1. rhombohedral Hf$_5$W$_2$ in R$\bar{3}$m: HSE V/N 20.6 Å³/atom